First-principles data

Within DFT (PBEsol), wurtzite Al0.67Sc0.33N doped with 2.08% Gd on the cation sites (no applied stress, one SQS realization with cell contents Al31Sc16GdN48, uniformly poled (one domain)) (remark: the same calculation in r2SCAN+rVV10 missed its lab check) is found to have a piezoelectric modulus d33 of 31.0 pm/V, a piezoelectric modulus d31 of -11.1 pm/V, a piezoelectric modulus d15 of -2.8 pm/V and an effective d33,f of a film clamped by its substrate, along c of 14.87 pm/V.